DFT results

At the HSE level, K incorporated on the In sublattice in ordered In₀.₂₅Al₀.₇₅As in #215 (an ordered alloy) shows a donor level (+1/0) above Ev of 0.44 eV, a donor level (+1/0) below Ec of 1.71 eV, an acceptor level (0/-1) above Ev of 0.81 eV, an acceptor level (0/-1) below Ec of 1.34 eV, a double acceptor level (-1/-2) above Ev of 1.16 eV and a double acceptor level (-1/-2) below Ec of 0.99 eV.

At the rev-vdW-DF2 level, N₂H₄ on acac-precovered Ir(211) (1.6 acac/nm²) (1.82 nm² cell, acac: acetylacetonate) (remark: this method missed its lab check on clean surfaces; the layer rearranges into a higher form than its reference, and a lower one may exist; the layer has a lower arrangement that the search missed; the search may have missed a lower arrangement of the layer; the clean surface's cell may differ in width) shows a ΔΔE_ads vs. clean surface (positive = weaker binding) of -0.06 eV.